Compound, Space group, Case, Functional, Result
Ni3Sb, Pm-3m, -, PBEsol, N(E) within ~0.2 eV of E_F 0.892 states/eV per atom; average v_F 2.720 10⁵ m/s
InGa3, -, "(100) thin film, about 8 Å thick ({110} on the underlying tetragonal axes), with Sn for the outermost Ga", HSE06, N(E) within ~0.2 eV of E_F 0.403 states/eV per atom
LaRhPdSbAs, P4/nmm, "(100) surface, 8.9 Å film", PBEsol, N(E) within ~0.2 eV of E_F 0.620 states/eV per atom
BaSr2Zn, P4/mmm, -, r2SCAN+SOC, N(E) within ~0.2 eV of E_F 1.097 states/eV per atom; average v_F 3.203 10⁵ m/s